Q: What does r2SCAN+rVV10 on rev-vdW-DF2 geometries give for an ordered monolayer of the alkyne C8H6 (R-C≡CH → RCC* + ½ H2, R = phenyl) on adsorbate-free Co(0001) surface (areal density 3.81 nm⁻², 2-molecule supercell) (remark: not checked against measurements; uncertain by about 0.2 μB)?
A: The coating-induced spin moment change of the ferromagnetic slab is -0.5 μB per molecule.

Task: estimate the harmonic transition-state theory on rev-vdW-DF2 result for the reaction AlCpCl2* → AlCl2* + (Cp)* on Al-terminated NiAl(100) (remark: this method missed its lab check on barriers).
Answer: log10 k_b (s⁻¹ per site, unit coverages) at 300 °C 8.2 and log10 of the reaction probability per incident gas molecule at 300 °C 0.0

Task: estimate the r2SCAN+rVV10 result for CH4 adsorbed on Ge(110), with one H on each top Ge atom (coverage 0.74 per nm², intact) (remark: not checked against measurements).
Answer: adsorption energy, defined as E(adsorbate/surface) − E(surface) − E(free adsorbate) -0.10 eV

Task: estimate the PBEsol on HSE06 geometries result for Hf on Al's site next to interstitial H in theta-Al2O3 (C2/m) (charge -1, spin 1/2, on the Al site with 6 O at a mean 1.93 Å, about Cs symmetry, nucleus: Al with 6 O at 1.86 to 2.06 Å, 3.13 Å from the atom with the most spin, mean of 2 alike).
Answer: ²⁷Al nuclear quadrupole coupling constant (NQCC) 4.96 MHz and Voronoi spin population of the atom 0.005 electrons

Q: What does PBEsol with a finer k-mesh on r2SCAN+rVV10 geometries give for a shorted MIM capacitor with a wurtzite Al0.67Sc0.33N(0001) dielectric and W(110) electrodes (8 cation planes thick, ordered alloy with zigzag chains of the rarer cation, bcc W strained to fit the film, abrupt single-domain model, with 1 N added for each outermost cation at its top interface, at the top electrode) (remark: the same calculation in r2SCAN+rVV10 missed its lab check; an electrode reconstructed; includes any change in the interface's bonding)?
A: The switching-induced shift of the electron injection barrier (P away from minus toward the electrode) is 0.37 eV.

Task: estimate the r²SCAN result for substitutional Al on the Si site at the Si-core vacancy-type Frank partial in silicon carbide (P63mc) (4H polytype, b = 1/4[0001], line direction ⟨11-20⟩, fault plane (0001), lowest-energy core found, one defect every 12.3 Å along the line) (remark: this method missed its lab check in Si; the clean core has a lower form, which was corrected for).
Answer: defect–dislocation binding energy at E_F = E_V + 0.57 eV, positive for attraction 1.75 eV and defect–dislocation binding energy at E_F = E_V + 1.74 eV, positive for attraction 0.66 eV

Q: What does ωB97M-V/SMD//B3LYP-D4 give for aqueous F⁻-assisted H2O2 oxidation of the Ge-H bond of GeH(SiH3)2-H, a cluster model for SiGe (microsolvated by 3 additional waters, 1 M etchant with its components preassociated, oxidation in a single step) (remark: this method missed its lab check)?
A: The ΔG_RC relative to isolated reactants (T = 25 °C) is 22.9 kJ mol⁻¹ and the Gibbs energy ΔG of the post-reactive complex relative to the reactants at infinite separation (25 °C) is -328.5 kJ mol⁻¹.

Task: estimate the RPBE//r2SCAN+rVV10 result for the etch step SF6(g) → 6 F (each on 3 Ti) + S (on 3 Ti) (SF6 breaking its S-F bond) on bare TiN(111), ending in Ti (0.93 nm² cell) (remark: not checked against measurements; its electronic state is in doubt; r2SCAN+rVV10's magnetism here may be an artefact).
Answer: adsorption energy of the unreacted molecule (negative = exothermic) 0.17 eV

Task: estimate the r2SCAN ΔSCF on r2SCAN+rVV10 geometries result for a C atom (bonded to 3 H and C) of intact adsorbed HNEtMe on am-HfO2 with a surface OH concentration of 6.7 per nm² (areal coverage of 0.84 per square nanometer) (remark: its lab check passed, but had no case like this; one small patch, and a learned potential made the glass).
Answer: E_B(C 1s) (adsorbate-free surface E_vac = 0, calibrated to one experimental line) 289.72 eV

Q: What does RPBE on rescaled rev-vdW-DF2 geometries give for inward S diffusion at Pd(111) (S coverage 1.7 atoms/nm², from the most stable surface site to the most stable subsurface site up to 2.15 Å deep) (remark: not checked against measurements)?
A: The overall energy barrier without zero-point correction is 1.47 eV.

Task: estimate the HSE06 result for Rh on In's site in zinc-blende InP (F-43m) (in its lowest form at each charge) (remark: the spin is unsure).
Answer: lowest eigenvalue of the elastic dipole tensor in charge state 0 (positive for lattice expansion) -10.3 eV, median of the three elastic dipole tensor eigenvalues for the defect with charge 0 (positive when the crystal tends to expand) -5.4 eV and largest eigenvalue of the defect force-dipole tensor at charge 0 (positive when the defect expands the lattice) -5.4 eV

Task: estimate the PBEsol result for interfacial W in the Ir(111)/Al2O3(0001) coincidence interface (alpha polymorph of Al2O3, Al-terminated) (1 solute per 0.77 nm², 3:1 surface unit cell match, twist angle 30°, Al2O3 strain -1.1% and -1.1%) (remark: the same calculation in r2SCAN missed its lab check; an idealized interface, with no sites tried inside the Al2O3; the cell's two interfaces act on each other across the thin layer).
Answer: Rice-Wang change in work of separation per solute atom, solute on the Ir fracture surface (negative if embrittling) 0.06 eV